Within r2SCAN, amorphous SiO₂-Al₂O₃-SrO (molar ratio 74.4:16.3:9.3) (remark: a learned potential made the glass) is found to have an energy of formation of -3.003 eV per atom.

Within r2SCAN, amorphous Co₇₃Zr₁₅B₁₂ (remark: a learned potential made the glass; this method failed its lab check) is found to have a vibrational thermal conductivity at 300 K of 0.78 W/mK.

Within r²SCAN+rVV10, amorphous Ta₂O₅-TiO₂-HfO₂ (molar ratio 60:22.4:17.6) (remark: a learned potential made the glass; this method failed its lab check; its conductivities tend to be low) is found to have a κAF at 100 K of 0.370 W/mK, a κAF at 150 K of 0.503 W/mK, a κAF at 200 K of 0.602 W/mK, a κAF at 250 K of 0.676 W/mK, a κAF at 400 K of 0.802 W/mK and a κAF at 500 K of 0.844 W/mK.

Within r²SCAN with HSE06's shift, amorphous Hf₀.₃₉La₀.₃₅Zr₀.₂₆O₀.₈₆N₀.₆₅ (remark: a learned potential made the glass) is found to have a calculated Tauc gap of 3.149 eV and a n at 633 nm of 2.421.

Within r2SCAN, amorphous Co55B22Al18Sc5 (remark: a learned potential made the glass; this method failed its lab check) is found to have a vibrational thermal conductivity at 300 K of 0.79 W/mK.

amorphous HfO₂-Ta₂O₅ (molar ratio 81.7:18.3) was studied in r²SCAN+rVV10 (remark: a learned potential made the glass; this method failed its lab check; its conductivities tend to be low), where its κAF at 600 K equals 0.977 W/mK.

amorphous Si59N41 at 2.867 g/cm³ was studied in r²SCAN+rVV10 (remark: a learned potential made the glass), where its constant-volume specific heat (harmonic approximation, 100 K) equals 0.204 J g⁻¹ K⁻¹, its constant-volume specific heat (harmonic approximation, 150 K) equals 0.365 J g⁻¹ K⁻¹, its constant-volume specific heat (harmonic approximation, 200 K) equals 0.503 J g⁻¹ K⁻¹, its constant-volume specific heat (harmonic approximation, 250 K) equals 0.616 J g⁻¹ K⁻¹, its constant-volume specific heat (harmonic approximation, 300 K) equals 0.706 J g⁻¹ K⁻¹ and its constant-volume specific heat (harmonic approximation, 400 K) equals 0.835 J g⁻¹ K⁻¹.

Within r²SCAN+rVV10, amorphous Sb42Ge22Se36 (remark: a learned potential made the glass) is found to have a constant-volume specific heat (harmonic approximation, 100 K) of 0.196 J g⁻¹ K⁻¹, a constant-volume specific heat (harmonic approximation, 150 K) of 0.226 J g⁻¹ K⁻¹, a constant-volume specific heat (harmonic approximation, 200 K) of 0.240 J g⁻¹ K⁻¹, a constant-volume specific heat (harmonic approximation, 250 K) of 0.247 J g⁻¹ K⁻¹, a constant-volume specific heat (harmonic approximation, 300 K) of 0.251 J g⁻¹ K⁻¹ and a constant-volume specific heat (harmonic approximation, 400 K) of 0.255 J g⁻¹ K⁻¹.

amorphous Ta₂O₅-GeO₂ (molar ratio 43.9:56.1) was studied in r²SCAN+rVV10 (remark: a learned potential made the glass), where its Born effective charge averaged over Ge atoms equals 3.82 e, its Born effective charge averaged over O atoms equals -2.21 e and its Born effective charge averaged over Ta atoms equals 5.94 e.

Within r²SCAN+rVV10, Zr₂₄.₇Al₆.₆Hf₅.₄La₁.₉O₃₈N₂₃.₃ glass (remark: a learned potential made the glass) is found to have a Born effective charge averaged over Al atoms of 2.89 e, a Born effective charge averaged over Hf atoms of 4.80 e, a Born effective charge averaged over La atoms of 4.35 e, a Born effective charge averaged over N atoms of -3.20 e, a Born effective charge averaged over O atoms of -2.65 e and a Born effective charge averaged over Zr atoms of 4.94 e.

amorphous TiO₂-La₂O₃-SiO₂ (molar ratio 57.5:14.9:27.6) was studied in r²SCAN+rVV10 (remark: a learned potential made the glass), where its minimum thermal conductivity κ_min at 300 K from the Cahill model equals 1.0 W/mK, its high-temperature minimum thermal conductivity (Cahill model) equals 1.1 W/mK, its longitudinal elastic wave speed equals 5.50 km/s and its shear wave speed equals 2.92 km/s.

amorphous Se₆₁Sb₂₅As₁₄ was studied in r²SCAN+rVV10 (remark: a learned potential made the glass), where its Born effective charge averaged over As atoms equals 1.92 e, its Born effective charge averaged over Sb atoms equals 3.19 e and its Born effective charge averaged over Se atoms equals -1.76 e.